Simulation summary

With DFT (PBEsol), we obtain for CdIn2GeSbAs3 [Cm] (+0.75% uniaxial strain along [010]) (remark: doubtful: differences from other cells or methods may come from unequal k-meshes, smearings or other settings; without LO-TO splitting) a highest optical phonon frequency at Γ of 248 cm-1.
With DFT-LDA, we obtain for CuAgZn2 intermetallic [Fm-3m] (same cell size and shape as PdAgZn2) an electronic DOS in a window of about ±0.2 eV centered on the Fermi energy of 0.251 states/eV per atom and a mean Fermi speed of 13.79 10⁵ m/s.
Calculations on InBiO3 (indium bismuth oxide) [R-3] with PET-OMat-S (machine-learned potential) yield a mean κ_lat (T = 300 K) of 3.011 W/(m·K), a phonon thermal conductivity κph in the plane normal to c at room temperature of 3.164 W/(m·K), a c-axis phonon thermal conductivity κph at room temperature of 2.707 W/(m·K) and a lattice thermal conductivity (κxx + κyy + κzz)/3 at room temperature with one isotope per element of 3.012 W/(m·K).
With PBEsol+D3(BJ), we obtain for CdSnAsSb [R3m] (+4.5% strain applied along the [0001] axis) a calculated band-gap energy of 0.00 eV.
Calculations on Ca2PdAu intermetallic [Fm-3m] ((110) biaxial strain, ε = -0.5%) with hybrid DFT (HSE06) yield an average volume per atom of 23.2 Å3/atom.
Calculations on Pb2Si3C4Ge [I-4m2] with PBEsol+SOC yield an electronic DOS in a window of about ±0.2 eV centered on the Fermi energy of 0.114 states/eV per atom.
Calculations on HfTi3CN3 [Pm-3m] with DFT (r2SCAN) (remark: without LO-TO splitting) yield a highest optical phonon frequency at Γ of 601 cm-1.
With DFT (r2SCAN), we obtain for Na2HfBr6 [C2/m] a volumetric mass density of 4.138 g/cm3, a nearest-neighbor distance averaged over all atoms of 2.685 angstrom, a cell parameter a of 12.62 angstrom, a length of lattice vector b of 7.549 angstrom, a lattice parameter c of 7.015 angstrom and a lattice angle β of the conventional cell of 122.2 deg.